With r2SCAN+rVV10, we obtain for ThI3F (Cmc21) an atomic volume of 36.0 Å³/atom.
Calculations on the lutetium yttrium boride LuYB4 (P6/mmm) with r²SCAN yield an atomic volume of 11.6 Å³/atom.